{"compound": "Cu2O(100) with a bridging OH density of 5.6 nm⁻², as a model of the native oxide on Cu", "system": "reaction C4H10O3P* + H2O → BuPO3H2 + OH* at a full inhibitor layer of butylphosphonic acid (bound by BuPO3H2 + OH* → PC4H10O3* + H2O; 5.6 per nm²), 1.43 nm² cell", "method": "r2SCAN+rVV10", "r(O–Cu) for the bond formed, product structure [Å]": 1.91}